Computed values

La-doped, O-deficient tetragonal Hf0.75Zr0.25O2 (P42/nmc) with La on 12.5% of cation sites and compensating vacancies on 3.12% of O sites, fully relaxed Hf21Zr7La4O62 supercell, one special quasi-random structure
functional: PBEsol
remark: not checked against measurements; the tetragonal cell is distorted, and is tetragonal only on average; nearer to cubic than to tetragonal
orientationally averaged ε∞: 5.20

amorphous oxide with a metal composition of In:Ga:Zn = 2:3:1, Ga atom (bonded to 5 O; 2.69 Å from the defect) at interstitial H (charge -1; as H on metal; nearest metals Zn at 1.6 Å, Ga at 2.6 Å, Ga at 2.7 Å, Ga at 3.1 Å and Ga at 3.1 Å)
functional: LAK on r2SCAN geometries
remark: such values missed their lab check; a learned potential made the glass; usually not the lowest form at this charge
⁷¹Ga quadrupole coupling C_Q (eQV_zz/h): -17.8 MHz